DFT results

Crystal; Symmetry; System; Functional; Remark; Result
cubic ordered Zr3In0.5Al0.5; Pm-3; molybdenum at the zirconium position (Mo_Zr), substitution level 1/24; DFT (PBEsol); -; density of states within about 0.4 eV of the Fermi level 1.119 states/eV per atom
PdNi3N; Cm; neutral Ni vacancy (site 2 of 4), 30-atom cell, from the pure elements; DFT (r2SCAN); -; formation energy 1.39 eV
cubic LuF3; Pm-3m; neutral interstitial fluorine (F_i), in the lutetium-rich limit, using a cell of 32 atoms; PET-OMat-S+D3(BJ) (machine-learned potential); -; formation energy 4.84 eV
MnIrCoAl; F-43m; (110) surface, 4.1 Å film; hybrid DFT (HSE06); doubtful; spin polarisation near the Fermi level 14.06 %
rhombohedral ordered AlP0.2As0.2Sb0.6(11-20) slab; R3m; d_slab = 8.4 Å; mTASK; -; ionization energy 5.35 eV
CsMgTlF4; I4mm; neutral Tl-on-Cs antisite, 35-atom cell, from the pure elements; DFT (r2SCAN); -; formation energy 2.16 eV
trigonal FeSrO6I; P312; -; DFT (PBEsol); not the ground state; calculated gap between filled and empty levels 0.069 eV
trigonal Zn2AgSr3Ba3; P31m; indium at the zinc position (In_Zn), substitution level 1/6; DFT (PBEsol); -; "lattice constant a 8.677 Å; lattice constant c 5.268 Å; mean distance from the doped site to its 9 nearest neighbours 3.583 Å; change in volume per atom 1.149 %"
monoclinic Mo3Zr2Si4; P2_1/c; neutral interstitial argon (Ar_i), 36-atom supercell; DFT (r2SCAN); -; largest shift of a host atom 0.429 Å
YVGe; P4/nmm; (100) surface, 7.7 Å film; DFT (LDA); -; work function 3.80 eV
Pt7Ag5; P2/m; (100) surface, 5.9 Å film; DFT (PBEsol); -; surface energy 1.94 J/m²
tetragonal Zn2Pd9Hf; P4/mmm; magnesium at the zinc position (Mg_Zn), substitution level 1/4; BEEF-vdW; -; substitution energy -0.64 eV